Simulation summary

[WC] Sr2Cu3AuSn4 (space group P1): electronic density of states near the Fermi level (within about 0.4 eV) = 0.385 states/eV per atom